Ca6SeTe2S3 [C2] was studied in SOGGA11, where its cell volume per atom equals 27.3 Å3/atom.